Relaxed structures from a DFT study of the reaction BH3(g) → BH2* + H* (dissociative adsorption) at the two atoms of one dimer (bare Ge and bare Ge) on clean Ge(001)-2×1, strained by −1.5% in its plane

They can include metastable forms and reference structures, such as a clean host or a free molecule. Learned potentials proposed many of the starting structures, and made any amorphous part.

A slab (BGe112H35), relaxed in r2SCAN+rVV10 with the first 64 atoms held:
148
Lattice="15.761 0 0 0 15.761 0 0 0 25" pbc="T T F"
H 1.97 0.81 6
H 5.91 0.81 6
H 9.851 0.81 6
H 13.791 0.81 6
H 1.97 3.13 6
H 5.91 3.13 6
H 9.851 3.13 6
H 13.791 3.13 6
H 1.97 4.751 6
H 5.91 4.751 6
H 9.851 4.751 6
H 13.791 4.751 6
H 1.97 7.07 6
H 5.91 7.07 6
H 9.851 7.07 6
H 13.791 7.07 6
H 1.97 8.691 6
H 5.91 8.691 6
H 9.851 8.691 6
H 13.791 8.691 6
H 1.97 11.01 6
H 5.91 11.01 6
H 9.851 11.01 6
H 13.791 11.01 6
H 1.97 12.631 6
H 5.91 12.631 6
H 9.851 12.631 6
H 13.791 12.631 6
H 1.97 14.951 6
H 5.91 14.951 6
H 9.851 14.951 6
H 13.791 14.951 6
Ge 1.97 1.97 7.013
Ge 5.91 1.97 7.013
Ge 9.851 1.97 7.013
Ge 13.791 1.97 7.013
Ge 1.97 5.91 7.013
Ge 5.91 5.91 7.013
Ge 9.851 5.91 7.013
Ge 13.791 5.91 7.013
Ge 1.97 9.851 7.013
Ge 5.91 9.851 7.013
Ge 9.851 9.851 7.013
Ge 13.791 9.851 7.013
Ge 1.97 13.791 7.013
Ge 5.91 13.791 7.013
Ge 9.851 13.791 7.013
Ge 13.791 13.791 7.013
Ge 0 1.97 8.442
Ge 3.94 1.97 8.442
Ge 7.88 1.97 8.442
Ge 11.821 1.97 8.442
Ge 0 5.91 8.442
Ge 3.94 5.91 8.442
Ge 7.88 5.91 8.442
Ge 11.821 5.91 8.442
Ge 0 9.851 8.442
Ge 3.94 9.851 8.442
Ge 7.88 9.851 8.442
Ge 11.821 9.851 8.442
Ge 0 13.791 8.442
Ge 3.94 13.791 8.442
Ge 7.88 13.791 8.442
Ge 11.821 13.791 8.442
Ge 3.985 0 9.863
Ge 7.846 0 9.865
Ge 11.852 -0.001 9.876
Ge 15.728 0 9.873
Ge 3.97 3.94 9.873
Ge 7.839 3.936 9.862
Ge 11.863 3.937 9.856
Ge 15.717 3.941 9.863
Ge 3.985 7.88 9.864
Ge 7.861 7.88 9.869
Ge 11.853 7.88 9.878
Ge 15.724 7.881 9.879
Ge 3.969 11.821 9.873
Ge 7.839 11.826 9.862
Ge 11.863 11.824 9.856
Ge 15.717 11.82 9.863
Ge 1.984 0.001 11.208
Ge 9.84 0 11.224
Ge 1.955 3.941 11.211
Ge 9.853 3.929 11.18
Ge 1.985 7.881 11.21
Ge 9.852 7.88 11.238
Ge 1.955 11.82 11.211
Ge 9.853 11.833 11.18
Ge 5.916 0 11.377
Ge 13.792 0 11.39
Ge 5.91 3.937 11.385
Ge 13.788 3.944 11.376
Ge 5.924 7.88 11.37
Ge 13.785 7.88 11.404
Ge 5.909 11.824 11.385
Ge 13.788 11.817 11.376
Ge 1.972 1.97 12.616
Ge 9.857 1.982 12.614
Ge 1.972 5.912 12.618
Ge 9.885 5.869 12.593
Ge 1.972 9.85 12.619
Ge 9.885 9.891 12.591
Ge 1.972 13.792 12.615
Ge 9.857 13.78 12.616
Ge 5.906 5.912 12.848
Ge 5.907 9.849 12.848
Ge 5.915 1.968 12.857
Ge 13.792 1.974 12.852
Ge 13.78 5.901 12.872
Ge 13.779 9.859 12.872
Ge 5.914 13.793 12.857
Ge 13.794 13.786 12.853
Ge 3.866 1.835 14.214
Ge 7.967 1.83 14.215
Ge 0.078 2.105 14.213
Ge 11.748 2.112 14.217
Ge 11.716 5.729 14.214
Ge 0.078 5.773 14.217
Ge 7.982 5.941 14.168
Ge 3.865 6.048 14.22
Ge 3.866 9.715 14.22
Ge 7.983 9.818 14.166
Ge 0.077 9.983 14.217
Ge 11.714 10.033 14.214
Ge 11.75 13.65 14.218
Ge 0.079 13.652 14.214
Ge 3.864 13.929 14.214
Ge 7.964 13.931 14.216
Ge 10.848 0 15.006
Ge 2.966 3.94 15.018
Ge 0.98 7.878 15.021
Ge 2.965 11.823 15.017
Ge 0.978 15.759 15.015
Ge 8.896 3.893 15.083
Ge 10.99 7.881 15.111
Ge 8.896 11.867 15.08
Ge 8.508 7.88 15.544
Ge 3.358 0.002 15.858
Ge 8.47 -0.001 15.852
Ge 0.587 3.938 15.858
Ge 11.286 3.923 15.903
Ge 3.362 7.882 15.864
Ge 0.586 11.818 15.858
Ge 11.285 11.839 15.903
H 11.163 7.88 16.812
B 9.841 7.883 17.186
H 9.779 6.837 17.762
H 9.78 8.934 17.753
